Simulation summary

crystal	case	functional	remark	mean barrier for the wall to move one step, held flat [mJ/m²]
180° domain wall on the (10-10) plane in wurtzite Al0.796B0.204N	zigzag IDB* wall, 1 random configuration, cell size 216 sites	PBEsol on r2SCAN+rVV10 geometries	not checked against measurements; the path didn't fully converge	419